DFT results

formula & case & theory & remark & result \\
\hline
amorphous SiO2 with 4.1 Si-CH3 per nm² & etch step (*O)3Si(CH3) + HF(g) + H2O(g) → (*O)3SiF + CH4(g) + H2O(g) (HF replacing CH3, with H2O as the proton's relay), at a site where one Si atom starts bonded to O at 1.62, O at 1.64, O at 1.67, C at 1.85 Å, 1.45 nm² cell & rev-vdW-DF2//r2SCAN+rVV10 & not checked against measurements; may include the release of crowding strain; one patch of a glass that a learned potential made; one site of one small amorphous model & reaction energy (from the separated reactants to the separated products) -1.58 eV; reaction energy (from the separated reactants to the adsorbed products, before desorption) -1.92 eV; desorption energy of both gaseous products 0.34 eV \\
cyclo[CH(O)CHCHCHCH]_ads → cyclo[CCHCH(O)CHCH]_ads + H_ads at the iridium (211) surface & - & optB88-vdW//rev-vdW-DF2 & not checked against measurements & reaction energy (each species adsorbed separately) 0.47 eV \\
amorphous Al2O3 with 7.2 OH/nm² & reaction OH* + BuPO3H2 → O2P(OH)Bu* + H2O (BuPO3H2 = butylphosphonic acid), A = 1.11 nm² per cell & r2SCAN+rVV10 & not checked against measurements; one patch of a glass that a learned potential made; the path is probably at a poor site; the slab has a lower form & reaction energy (from the separated reactants to the separated products, with the surface annealed) -1.19 eV \\
bare Cu(111) & reaction [C5H7O2]* + MoO2Cl2 → Cl* + [C5H7O2]MoO2Cl* at a full inhibitor layer of acetylacetone (enol) (bound by Hacac → C5H7O2* + ½ H2; 2.7 per nm²), 1.48 nm² cell & optB88-vdW//r2SCAN+rVV10 & not checked against measurements & reaction energy (from the separated reactants to the adsorbed products) -0.99 eV \\
bare (110) face of tungsten & reaction [S]* + HfCp2Cl2 → Cl* + [S]Hf(C5H5)2Cl* (HfCp2Cl2 = dichlorobis(cyclopentadienyl)hafnium) at a full inhibitor layer of butanethiol (bound by BuSH → C4H9* + S* + ½ H2; 2.7 per nm²), A = 1.48 nm² per cell & optB88-vdW//r2SCAN+rVV10 & not checked against measurements; the separated products may be too high & reaction energy (from the separated reactants to the separated products) 3.56 eV \\
dissociation of adsorbed CH3C(CH3)N into adsorbed CH3C(CH2)N and H on Mo(321) & - & RPBE//rev-vdW-DF2 & not checked against measurements & reaction energy (each species adsorbed separately) -0.50 eV \\
the reaction cyclo[CH(Si)CHCHCHCH]* → (Cp)* + Si* on Si/Ti-terminated C54-TiSi2(131) (axes a < b < c) & - & r2SCAN+rVV10//rev-vdW-DF2 & not checked against measurements & reaction energy (each species adsorbed separately) -1.03 eV \\
organosilicate glass (SiCOH) with CH3/Si = 1 (Si22C22O33H66 model) & reaction Si-CH3 + H2O → Si-OH + CH4 of one molecule with one Si-CH3 bond, one typical bond, r = 1.84 Å, θ(Si–C–X) = 111°/111°/111°, nearest neighbors of attacked Si: 3 O and 1 C, of leaving C: 3 H and 1 Si & r2SCAN+rVV10 & this method missed its lab check on reaction energies; the glass is a bond-switching model & reaction energy (from the free gas and the empty glass, with the by-product removed to the gas, negative if favourable) -1.21 eV \\
cyclo[C(CHC)CHCHCHCHCH]_ads → cyclo[C(CHC)CHCCHCHCH]_ads + H_ads at the ruthenium (10-11) surface & - & RPBE//rev-vdW-DF2 & not checked against measurements & reaction energy (each species adsorbed separately) 0.39 eV \\
bare TiN(100) & reaction Et2S → C2H5S* + C2H5* (Et2S = diethyl sulfide), 1.16 nm² cell & RPBE//r2SCAN+rVV10 & not checked against measurements & reaction energy (from the separated reactants to the adsorbed products, with the surface annealed) -0.12 eV \\
Si0.5Ge0.5(100)-(2×1) with the dangling bond of each dimer atom saturated by one Cl & reaction Cl* + GeH4 → H* + GeH3Cl, A = 1.22 nm² per cell & r2SCAN+rVV10 & not checked against measurements; one random arrangement of the alloy & reaction energy (from the separated reactants to the adsorbed products) 0.02 eV; reaction energy (from the separated reactants to the separated products) 0.05 eV; desorption energy of the gaseous product 0.03 eV \\
reaction CH3C(CH2)CH2* → tmm* + H* on Ru/Si-terminated CsCl-type RuSi(110) & tmm: trimethylenemethane & optB88-vdW//rev-vdW-DF2 & not checked against measurements & reaction energy (each species adsorbed separately) 0.41 eV \\
glassy Nb2O5 & reaction Nb-O + H2O → Nb-OH + H-O of one molecule with one Nb-O bond, for one 1.88 Å Nb–O bond chosen for its low-energy transition state, attacked Nb coordinated by 5 O, leaving O by 2 Nb, Nb–O–Nb angle 99° & r2SCAN+rVV10 & this method missed its lab check on reaction energies; a learned potential made the glass; other bonds change too; the search is unsure in glasses with a metal; the molecule splits at another bond first; the attacked bond doesn't fully break & reaction energy (from the free gas and the empty glass, negative if favourable) -1.40 eV \\
MoO(NH)Cl3* decomposition to MoO(NH)Cl2* + Cl* over Mo/N-terminated β-Mo2N(001) & - & rev-vdW-DF2 & this method puts whole depositions too far uphill & reaction energy (each species adsorbed separately) -0.94 eV \\
Si(100)-(2×1), with one H on each dimer atom & etch step F2(g) → F (on a further Si and a further Si) + F (on the site's neighbour Si), with the surface's Si-Si parted (the first reaction of F2 near the Si-Si back bond of (*Si)2(*SiH)SiH; biaxially strained by +2%), 1.23 nm² cell & r2SCAN+rVV10 & not checked against measurements & reaction energy (from the separated reactants to the product) -5.73 eV \\
otherwise clean (10-10)-oriented GaN surface & reaction CH3* + H* → CH2* + H2(g) (elimination from an adsorbed fragment; the group's H leaves with the other site's H) at two bonded surface atoms (Ga-CH3 and N-H), A = 1.32 nm² per surface cell & ωB97M-V//r2SCAN+rVV10 & not checked against measurements & reaction energy (to the separated products, at the best site found) 2.76 eV \\
CCN* dissociation to C2* + N* on the (110) face of the γ phase of TiAl, Al-terminated & - & RPBE//rev-vdW-DF2 & not checked against measurements & reaction energy (each species adsorbed separately) -0.69 eV \\
dissociation of adsorbed CH3CC into adsorbed CH2CC and H on Co(0001) & - & RPBE//rev-vdW-DF2 & not checked against measurements & reaction energy (each species adsorbed separately) 0.45 eV \\
reaction Ir(Me-amd)(CO)2* → Ir(CH3NC(CH2)NCH3)(CO)2* + H* on Si-terminated IrSi(011) (axes b < a < c) & Me-amd: N,N'-dimethylacetamidinate & optB88-vdW//rev-vdW-DF2 & this method puts whole depositions too far uphill & reaction energy (each species adsorbed separately) 0.20 eV \\
amorphous Si3N4 with 4.3 NH2 and 4.3 NH per nm² & reaction NH2* + OctPO3H2 → C8H18O3P* + NH3 (OctPO3H2 = octylphosphonic acid), 2.33 nm² cell & r2SCAN+rVV10 & not checked against measurements; its edge-sharing tetrahedra may be unusually reactive; one patch of a glass that a learned potential made; the slab has a lower form & reaction energy (from the separated reactants to the separated products, with the surface annealed) -1.50 eV \\
NCH2CH2N(ads) → NCH2CHN(ads) + H(ads) on NiAl(110) with mixed Al/Ni termination & - & RPBE//rev-vdW-DF2 & not checked against measurements & reaction energy (each species adsorbed separately) 0.51 eV \\
CCCCC(ads) → CCCC(ads) + C(ads) on θ-CuAl2(001) with Al termination & - & r2SCAN+rVV10//rev-vdW-DF2 & not checked against measurements; the surface itself rearranges & reaction energy (each species adsorbed separately) 0.62 eV \\
bare 4H-SiC(11-20) & etch step CH3F(g) → CH3 (on 1 Si) + F (on 1 Si) (CH3F breaking its C-F bond), surface area of 1.07 nm² per cell & HSE06-D3(BJ)//r2SCAN+rVV10 & not checked against measurements; its electronic state is in doubt & reaction energy (from the separated reactants to the product) -3.05 eV \\
RhF6 + H → RhF5 + HF reaction with all species adsorbed on Rh(111) & - & rev-vdW-DF2 & this method puts whole depositions too far uphill & reaction energy (each species adsorbed separately) -0.99 eV \\